Ba2CaCdTi2Se8 (space group Pm, monoclinic) | vdW-DF (remark: doubtful: it includes the strain energy of another functional's geometry) | ΔE_f -1.52 eV per atom
ScBr2I (space group C2/m) | r²SCAN+D3(BJ) | ΔE_f -2.03 eV per atom
Cu2SiSeTe2 (space group Cmc21, orthorhombic) | DFT-r2SCAN | ΔE_f -0.16 eV per atom
CsZnI3 (space group C2/m) | DFT-HSE06 | ΔE_f -1.22 eV per atom